Calculated properties

According to r2SCAN+rVV10, Ta_5 on single-layer MoS2 (remark: this method missed its lab check; reactions weren't searched for, so a lower one may exist) has an energy of the configuration with broken surface bonds relative to the lowest-energy intact one of -5.11 eV.
At the r2SCAN on r2SCAN+rVV10 geometries level, a surface Ge atom (bonded to H and 2 Ge, and to Br of the adsorbate; level with the adsorbate-free surface's top heavy atom) beside reacted Br2 (split into Br (on Ge) and Br (on Si)) on Si0.5Ge0.5(100)-(2×1) with the dangling bond of every dimer atom saturated by one H (at a coverage of 0.82/nm²) (remark: one random arrangement of the alloy; other products may be lower) shows a Q_Bader of Ge (ground state) of 0.65 e and a q_Bader(Ge) with the core hole (hole charge included) of 0.43 e.